DFT results

crystal, system, method, remark, distance from Sn to its nearest atom [Å]
Sn_i in amorphous La2O3, "charge +3, mean over cells' lowest sites", r²SCAN, this method missed its lab check; a learned potential made the glass; an electronic state is unsure, 2.00